First-principles data

PBEsol+DMFT predicts that B11 AgTi (space group No. 129) has a highest long-lived on-site d-electron moment in the paramagnetic (PM) phase of 0.038 μ_B and a largest equal-time local magnetic moment of any d shell of 1.671 μ_B.
DFT-PBEsol predicts that the (100) surface of HgZn4S4Se (space group Imm2) (3.9 Å film) has a conduction band minimum below the vacuum level of 3.69 eV.
DFT-r2SCAN gives lead at the bismuth position in BiMoF6 (space group No. 148) (substitution level 1/4) a net spin magnetization integrated over the cell of 11 μ_B and a largest on-site spin moment of 1.984 μ_B.
DFT-PBEsol predicts that a (101) slab of V4SiSb2 (space group No. 140) (film thickness 6.3 Å) has a mean density of states in a window of roughly ±0.2 eV centred on EF of 0.939 states/eV per atom.
rev-vdW-DF2 gives MoTi2HfN4 (space group No. 164) a mean density of states in a window of roughly ±0.4 eV centred on EF of 0.477 states/eV per atom.
DFT-PBEsol predicts that aluminum at the zinc position in ZnCdMgSe3 (space group No. 44) (substitution level 1/5) has a ΔE_sub of 0.69 eV.
MS-B86bl gives a neutral hafnium vacancy defect (site 1 of 2) in SnHf4C2As (space group No. 187) (pure-element reservoirs, 32-atom supercell) (remark: doubtful: it includes the strain energy of another functional's geometry) a formation enthalpy of 5.14 eV.
WC predicts that a (101) slab of Cs2TeCl4Br2 (space group No. 139) (film thickness 12.2 Å) has a calculated Eg of 2.54 eV.
DFT-PBEsol gives Sb substituting for P in KAu2PSe4 (space group I222) (1 in 4) a ΔE_sub of 0.21 eV.
r2SCAN+rVV10 gives Mn2VTiS8 (space group No. 2) a mean density of states in a window of roughly ±0.4 eV centred on EF of 0.269 states/eV per atom, a spin polarisation in the vicinity of the Fermi level of 71.25 %, a largest on-site spin moment of 3.140 μ_B and a mixing energy relative to TiMnS4 and VMnS4 in the C2/m structure of 4.859 meV atom⁻¹.
WC predicts that ScSbTe3 (space group No. 62) has a mh* (harmonic average over directions) of 0.746 m₀.
DFT-r2SCAN predicts that neutral cobalt on the indium site (8-fold site) in In3AuCo (space group No. 156) (periodic cell with 30 atoms) (remark: doubtful: the average over energy may be far from the value at the Fermi level itself, and can even change the other way) has a mean density of states in a window of roughly ±0.4 eV centred on EF of 0.465 states/eV per atom.
DFT-HSE06 predicts that EuAgCuGe2 (space group F222) has a magnetization M of 1.39 Bohr magnetons per atom.
DFT-PBEsol predicts that SnTiGe2O8 (space group No. 71) has a me* of 0.99 m₀.
DFT-HSE06 gives a (100) slab of CuTaTi (space group No. 129) (film thickness 9.5 Å) a calculated Eg of 0.00 eV.
WC gives a (100) slab of MgRbSb (space group No. 129) (film thickness 21.8 Å) (remark: doubtful: it includes the strain energy of another functional's geometry) a surface energy of 0.47 J/m^2.
DFT-r2SCAN gives nitrogen at the oxygen position in PbTiBa2O6 (space group No. 225) (substitution level 1/18) a calculated max. energy gap near EF of 0.661 eV and a calculated energy gap between occupied and unoccupied states of 0.000 eV.
DFT-r2SCAN predicts that Co4Si5 (space group No. 11) has a mean density of states in a window of roughly ±0.4 eV centred on EF of 0.315 states/eV per atom.
DFT-r2SCAN gives a (001) slab of Cu6Pd5Fe (space group No. 71) (film thickness 5.7 Å) (remark: doubtful: it includes the strain energy of another functional's geometry) a surface energy of 1.59 J/m^2.
DFT-r2SCAN gives a (11-20) slab of NiLaSb (space group No. 194) (film thickness 4.4 Å) a surface energy of 1.03 J/m^2.
DFT-PBEsol gives Al (space group No. 139) a mean density of states in a window of roughly ±0.4 eV centred on EF of 0.392 states/eV per atom.
DFT-HSE06 gives cadmium at the indium position (site 1 of 3) in In6Ir (space group No. 123) (substitution level 1/24) a ΔE_sub of 0.02 eV.
DFT-r2SCAN gives Ag4Au (space group No. 166) a formation energy from the elements of -0.03 eV per atom.
DFT-r2SCAN predicts that a (110) slab of Cr3CAs (space group No. 63) (film thickness 5.6 Å) (remark: not the ground state; doubtful) has an average nearest-neighbour interatomic distance of 2.048 Å, a film thickness t from the outermost nuclear positions of 5.431 Å and a minimum nearest-neighbour distance of 1.883 Å.
HSE06@PBE predicts that a nanosheet of Al2In2S3Se (remark: doubtful) has an IP of 6.71 eV.
DFT (LDA) predicts that CrFe17Ge6 (space group C2) has a mean density of states in a window of roughly ±0.4 eV centred on EF of 1.181 states/eV per atom, a spin polarisation in the vicinity of the Fermi level of -18.80 % and a largest on-site spin moment of 1.896 μ_B.
HSE12s predicts that ZrHf3O (space group No. 221) has a mean density of states in a window of roughly ±0.4 eV centred on EF of 0.577 states/eV per atom.
DFT-HSE06 gives bromine at the selenium position in ordered Hg0.5Zn0.5Se (space group No. 115) (substitution level 1/16) a calculated max. energy gap near EF of 0.805 eV and a calculated energy gap between occupied and unoccupied states of 0.000 eV.
PET-MAD-S 1.6 (machine-learned potential) gives a neutral hafnium vacancy defect (site 2 of 3) in TiHf5N6 (space group No. 10) (pure-element reservoirs, 24-atom supercell) a formation enthalpy of 1.68 eV.
SevenNet-0 (machine-learned potential) gives In2NiIrMg4 (space group No. 187) an elastic modulus C44 of 29.05 GPa and a Hill-averaged Poisson ratio of 0.363.
DFT-PBEsol predicts that a neutral interstitial hydrogen atom in AcCsSSe (space group No. 160) (periodic cell with 28 atoms) has a largest on-site spin moment of 0.170 μ_B.
DFT-HSE06 predicts that Au substituting for Pt in LuPtAs (space group P63/mmc) (1 in 12) has a mean density of states in a window of roughly ±0.4 eV centred on EF of 0.182 states/eV per atom.